First-principles data

With r²SCAN with HSE06 band edges, we obtain for a substitutional Be impurity at the B site (BeB) in cubic boron nitride (remark: a further charge may be stable; this method missed its lab check) a maximum stable charge state of 0.00 e and a lowest stable charge state of -1 e. With DD-RSH-CAM, we obtain for a substitutional As impurity at the O site (AsO) in B-ditantalum pentoxide (on the 8f site with 2 Ta neighbours at a mean 1.92 Å) (remark: a further charge may be stable; this method missed its lab check) a maximum stable charge state of 5 e and a lowest stable charge state of -1 e. With r²SCAN with HSE06 band edges, we obtain for a substitutional Sb impurity at the In site (SbIn) in IGZO (ZnInGaO₄) (R3m) (remark: a further charge may be stable) a maximum stable charge state of 2 e and a lowest stable charge state of 1 e. Calculations on interstitial Cu in zinc-blende GaP (F-43m) with DD-RSH-CAM (remark: a lower state may be missing; this method missed its lab check) yield a maximum stable charge state of 1 e and a lowest stable charge state of 0.00 e. With HSE06 hybrid DFT, we obtain for a substitutional Re impurity at the Zr site (ReZr) in ferroelectric orthorhombic zirconium(IV) oxide (remark: a further charge may be stable) a maximum stable charge state of 3 e and a lowest stable charge state of -3 e. Calculations on Ir on Si's site in Si2ON2 (Cmc21) with HSE06 hybrid DFT yield a maximum stable charge state of 1 e and a lowest stable charge state of -4 e. Calculations on H at an interstitial site (Hᵢ) in aluminium nitride (AlN) with DD-RSH-CAM (remark: this method missed its lab check) yield a maximum stable charge state of 1 e and a lowest stable charge state of -1 e. With DD-RSH-CAM, we obtain for B on O's site in cubic SrTiO3 (Pm-3m) (remark: a charge may not be stable; a further charge may be stable) a maximum stable charge state of 5 e and a lowest stable charge state of -3 e. With DD-RSH-CAM, we obtain for a substitutional F impurity at the O site (FO) in zircon (ZrSiO₄) (remark: this method missed its lab check) a maximum stable charge state of 1 e and a lowest stable charge state of -1 e. Calculations on As at an interstitial site (Asᵢ) in zinc-blende aluminum monophosphide with r²SCAN with HSE06 band edges (remark: a lower state may be missing; the guest may have taken a host atom's site) yield a maximum stable charge state of 3 e. With DD-RSH-CAM, we obtain for a substitutional C impurity at the O site (CO) in bixbyite diindium trioxide (Ia3̄) (remark: a further charge may be stable) a maximum stable charge state of 4 e and a lowest stable charge state of -1 e. With HSE06 hybrid DFT, we obtain for interstitial W in zinc-blende BP (F-43m) (remark: a lower state may be missing; a charge may not be stable; this method missed its lab check) a maximum stable charge state of 2 e.